Compound & Space group & Case & Method & Remark & Result \\
\hline
CaGa$_{2}$P$_{2}$ (calcium gallium phosphide) & P6$_{3}$/mmc & N at the P position & r²SCAN with HSE06 band edges & - & number of unpaired electrons (q = 0) 0.00; number of unpaired electrons (q = -1) 1 \\
YNiSi$_{2}$ (yttrium nickel silicide) & Cmcm & (001) surface, YNiSi$_{2}$ termination above YNiSi$_{2}$ & DFT-r2SCAN & - & surface energy σ 1.47 J/m2 \\
ZnRh2O4 & Fd-3m & O vacancy, in the growth that favours it most & r²SCAN with HSE06 band edges & - & formation energy for E$_{F}$ in the middle of the band gap 1.65 eV \\
Ca$_{2}$Ni$_{3}$O$_{8}$ (calcium nickel oxide) & C2/m & (310) surface, O termination above O and Ni & r²SCAN+U & - & energy of occupied surface states above the valence band maximum 0.85 eV; direction-averaged surface stress (tensile positive) -0.1 N/m \\
B1 ScN & - & neutral Sc-site vacancy, Sc-rich conditions & DFT-r2SCAN & - & ΔE$_{f}$ 8.94 eV \\
Ni3In & Pm-3m & (111) surface, ending in Ni3In over Ni3In & DFT-r2SCAN & - & surface energy σ 1.44 J/m2 \\
Ba$_{2}$Nd$_{2}$Cu$_{2}$Ti$_{2}$O$_{11}$ & P4/mmm & (101) surface, half a layer of Nd termination above CuO$_{2}$ & DFT-r2SCAN & 4f levels left out & computed band gap at the surface 0.48 eV \\
ScTe (scandium telluride) & P6$_{3}$/mmc & (10$\bar{1}$1) surface, Sc termination above Te & DFT-r2SCAN & - & E$_{vac}$ − E$_{F}$ 2.79 eV \\
hexagonal La$_{2}$O$_{3}$ & - & complex of Hf at the La position and N at the O position & DFT-r2SCAN & the host may rearrange around Hf_La–N_O(+6); Hf_La–N_O(+6) may not be converged; the host may rearrange around N_O(+5); N_O(+5) may not be converged & association energy (energy released on pairing) for (Hf$_{La}$-N$_{O}$)[+6] formed from Hf$_{La}$[+1] + N$_{O}$[+5] 0.47 eV \\
AgInTeSe & Cc & Se vacancy, in the growth that favours it most & r²SCAN+rVV10 with HSE06 band edges & - & formation energy for E$_{F}$ in the middle of the band gap 1.70 eV \\
4H-SrMnO$_{3}$ & - & (10$\bar{1}$0) surface, half a layer of Sr$_{2}$O$_{2}$ termination above 2 O, from the bulk band edges & r²SCAN+U & - & electron affinity χ 2.55 eV \\
CdIn$_{4}$Sb$_{4}$Se & R3m & (10$\bar{1}$1) surface, In termination above Se & r²SCAN+rVV10 & - & E$_{vac}$ − E$_{F}$ 4.98 eV \\
Ir$_{3}$Si$_{5}$ (iridium silicide) & P2$_{1}$/c & H interstitial defect & r²SCAN with HSE06 band edges & - & (−1/+1) thermodynamic transition level above the valence band edge 1.28 eV; (−1/+1) thermodynamic transition level below the conduction band edge 0.22 eV \\
Pt-Cu-Zn compound Pt$_{2}$CuZn & I4/mmm & (112) surface, Pt$_{2}$CuZn termination above Pt$_{2}$CuZn & DFT-r2SCAN & - & surface energy σ 1.61 J/m2 \\
BaMo$_{4}$O$_{8}$(PO$_{4}$)$_{2}$ & I$\bar{4}$2m & Mo self-interstitial & r²SCAN with HSE06 band edges & further charges may be stable & no-phonon line energy for hole trapping by the defect in charge state -2 2.68 eV; structural relaxation energy after a defect of charge -2 captures a hole 0.99 eV; average phonon energy for hole capture in charge state -2 54 meV; classical activation energy for non-radiative capture of a hole by the defect with charge -2 0.72 eV; luminescence band maximum for radiative capture of a hole by the defect with charge -2 1.69 eV; FWHM at 300 K of the luminescence from hole capture by a centre of charge -2 0.62 eV \\
ε-InSe & P-6m2 & (0001) surface, ending in Se over In, from the bulk band edges & r²SCAN+rVV10 & - & ionisation energy 5.50 eV \\